Computed values

an O vacancy with added 2 H near the interface of SiO2 on Si(001) (model 2), 0.2 Å into the amorphous SiO2 from interface 1
functional: HISS
remark: one site in one model; not checked against measurements
total binding energy with respect to 2 isolated H atoms (positive = stable), with the charge state held at +2: 6.00 eV
total binding energy with respect to 2 isolated H atoms (positive = stable), with the charge state held at +1: 6.15 eV
total binding energy with respect to 2 isolated H atoms (positive = stable), with the charge state held at 0: 5.91 eV
Eb relative to 2 isolated H atoms (Eb > 0 if bound), EF at the valence band maximum of Si: 5.91 eV
Eb(2 H), free-atom reference, positive if bound, EF = E_VBM + Eg/2 of Si: 5.91 eV
Eb(2 H), free-atom reference, positive if bound, EF at EC(Si): 5.91 eV

α-AlF3 (01-12) surface with one additional AlF3 unit on it, ligand transfer F* + Al(NMe2)3 → NMe2* + AlF(NMe2)2, which hands NMe2 to the added Al atom (originally bonded to 5 F), 1.92 nm^2 surface supercell
functional: rev-vdW-DF2//r2SCAN+rVV10
remark: not checked against measurements; the product has a lower form
reaction energy from the deepest bound state found to the separated products: 2.60 eV